First-principles data

| Formula | Space group | Case | Theory | Cell length a [Å] | Unit-cell parameter c [Å] | Average distance from the impurity site to the 3 nearest atoms [Å] | Lattice volume change on a per-atom basis [%] |
|---|---|---|---|---|---|---|---|
| 1T-SiTe2 | P-3m1, No. 164 | Te-site I (I_Te), substitution level 1/36 | r²SCAN+D3(BJ) | 3.792 | 6.749 | 2.988 | 0.746 |